Calculated properties

With PBEsol, we obtain for tetragonal Pt6InAl [P4/mmm] an electronic DOS in a window of about ±0.2 eV centered on the Fermi energy of 0.714 states/eV per atom, a modulus of rigidity (Hill average) of 82.70 GPa, a Young's modulus E in the Hill approximation of 222.5 GPa, a second-order elastic constant C11 of 315.1 GPa, a second-order elastic constant C12 of 209.6 GPa and a second-order elastic constant C13 of 196.7 GPa.